Calculated properties

Task: estimate the DFT-HSE06 result for a cobalt-on-tin substitution (CoSn) in rutile SnO₂ [P4₂/mnm, #136] (charge -1, spin 2, about D2h symmetry, nucleus: Sn with 6 O at 2.06 to 2.07 Å, 5.86 Å from the atom with the most spin, mean of 4 alike) (remark: the isotropic part lacks core polarization).
Answer: smallest-magnitude principal value of the ¹¹⁹Sn hyperfine tensor 0.90 MHz, principal ¹¹⁹Sn hyperfine coupling constant of intermediate magnitude 1.28 MHz and A(¹¹⁹Sn) principal value (largest in magnitude) 1.32 MHz

Q: What does rev-vdW-DF2//r²SCAN+rVV10 give for the etch step (*Si)2(*SiH)SiH + HCl(g) → (*Si)(*SiH)SiHCl + *SiH (HCl breaking the Si-Si back bond; doped with P; P in place of a subsurface Si, two bonds from the site) on silicon (100) surface in the 2×1 reconstruction with one hydrogen atom at each end of every dimer (1.18 nm² cell) (remark: r2SCAN+rVV10 missed its lab check on barriers; a state is metallic, and so sensitive to the k-mesh; for very heavy doping, and the dopant's effect is uncertain by about 0.1 eV; other bonds change too)?
A: The forward barrier from the adsorbed state is 1.21 eV, the ΔE_TS vs. isolated reactants is 1.01 eV, the reverse energy barrier ΔE‡ relative to an intermediate is 0.80 eV and the effective barrier (largest energy rise from an earlier to a later state along the pathway) is 1.21 eV.